Computed values

BN [P-6m2, #187] by optB88-vdW -> softest optical mode frequency at q = 0 (negative if unstable) 51.83 1/cm
ZrMoN2 [P-6m2, #187], +1.5% biaxial strain in the (0001) plane by DFT (PBEsol) -> a 2.981 angstrom, unit cell dimension c 5.775 angstrom, ρ 8.041 g/cm³, average nearest-neighbor distance 2.204 angstrom, shortest Mo nearest-neighbour distance 2.160 angstrom, longest Mo bond length in the first coordination shell 2.160 angstrom